DFT results

crystal, case, functional, remark, result
amorphous InGaZnO4 of low density (5.24 g/cm³), "O atom (bonded to 3 In and 1 Ga; 2.66 Å from the defect) at interstitial H (charge +1; as a hydroxyl; nearest metals Zn at 2.4 Å, In at 2.6 Å, In at 2.9 Å, In at 3.1 Å and Ga at 3.2 Å)", r2SCAN, "not checked against measurements; a learned potential made the glass; without the cell's charged background, about 0.2 eV higher per unit of positive charge; with the core hole its sign may differ", initial-state O 1s binding-energy shift (relative to its element's mean in the defect-free film) 0.30 eV; initial-state O 1s binding-energy shift (relative to the same atom without the defect) 0.10 eV
the reaction HCOOH* → HCO* + OH* on Ru(0001) precovered with 1.9 (Cp) per nm², 1.59 nm² cell, harmonic transition-state theory on rev-vdW-DF2, "this method missed its lab check on clean surfaces' barriers; may be too fast, as any rise to the separated fragments isn't counted; a reactant or product has no intact minimum", log10 of the forward rate constant in s⁻¹ (200 °C) 11.8; log10 of the forward rate constant in s⁻¹ (300 °C) 11.9; log10 of the forward rate constant in s⁻¹ (400 °C) 11.9
aqueous equilibrium [PbF3]⁻ + F⁻ ⇌ [PbF4]²⁻, -, PBE0-D3(BJ)/SMD//B3LYP-D4 with no outer waters, the same calculation in ωB97M-V/SMD missed its lab check; the method's mean absolute error on like measurements is 8.8 log units, log10 of the binding constant at 25 °C 0.5
single In atom on freestanding 1T-HfSe2 monolayer with one Se vacancy in the top Se layer, transition-state structure for through-plane migration across the sheet, r2SCAN+rVV10, the spin state depends on the k-mesh, Hirshfeld moment of In 0.01 μB; net spin moment 1 μB
L21 Cu2HfAl, "(001)-oriented single crystal, current direction [110], completely diffuse boundary scattering at the surfaces", r2SCAN + a Boltzmann size-effect model, not checked against measurements; its bulk resistivity comes from a calculation that missed its lab check, square-wire resistivity at 295 K (5 nm wide) 39.0 μΩ cm; square-wire resistivity at 295 K (10 nm wide) 25.1 μΩ cm; square-wire resistivity at 295 K (20 nm wide) 18.5 μΩ cm
gas-phase reaction Si(CH3)3(NHSi(CH3)3) + Si(OH)(OSiH3)3 → Si(CH3)3(OSi(OSiH3)3) + Si(CH3)3(NH2), second reactant: a molecular model of a lone silanol; surface modeled: silica, PBE0-D3(BJ)//ωB97X-D3(BJ), not checked against measurements, reaction enthalpy at 298 K -58.9 kJ/mol
the gas-phase dissociative electron attachment e⁻ + ZrCpH2 → ZrCpH + H⁻, -, ωB97M-V//ωB97X-D3(BJ), not checked against measurements, thermochemical threshold energy at 0 K 2.27 eV
the gas-phase dissociation Nb(OMe)3⁺ → Nb(OMe)2 + OCH3⁺ (rearranged), -, ωB97M-V//ωB97X-D3(BJ), not checked against measurements, dissociation energy at 0 K 5.53 eV
splitting of adsorbed C2H5 into adsorbed CH3CH and one hydrogen adatom on the silicon-terminated (10-11) plane of hexagonal MoSi2, -, optB88-vdW//rev-vdW-DF2, the same calculation in rev-vdW-DF2 missed its lab check, activation barrier from the adsorbed reactant 0.84 eV
non-crystalline TiO2 with 4.1 surface OH groups per square nanometer, "reaction C2H3O2* + H2O → AcOH + OH* at a full inhibitor layer of acetic acid (bound by AcOH + OH* → C2H3O2* + H2O; 4.1 per nm²), surface cell area 1.46 nm²", ωB97M-V//r2SCAN+rVV10, r2SCAN+rVV10 missed its lab check on layers' densities and losses; includes a rearrangement of the surface; one patch of a glass that a learned potential made, activation barrier (from the adsorbed state) 0.02 eV
"freestanding Hf0.5Zr0.5O2 membrane with (100) faces and 6 cation layers, derived from the polar oIII polymorph (Pca2_1)", "polar axis c, Hf and Zr in alternate planes, 1×2 cell, bare, doped with 1 Si for Hf per 51 Å² cell, dopants in the second cation layer at the face with the lower vacuum level before doping", one-shot HSE06 on r2SCAN+rVV10 orbitals and geometries, not checked against measurements; the doped film is only metastable; the k-mesh can miss a band edge, ionisation energy (face with the higher vacuum level before doping) 8.36 eV; ionisation energy (face with the lower vacuum level before doping) 8.24 eV; electron affinity (face with the higher vacuum level before doping) 3.12 eV; electron affinity (face with the lower vacuum level before doping) 3.00 eV; calculated band gap (counting any surface states) 5.24 eV
Pca2₁ HfO2 with La on 12.5% and Mo on 6.25% of the cation sites, "stress-free boundary conditions, one quasirandom Hf26La4Mo2O64 simulation cell, whole-cell polarization switching that swaps polar and spacer layers", r2SCAN+rVV10, -, mean travel of the anions relative to the cations 0.487 Å; effective charge of an anion over its travel -1.96 e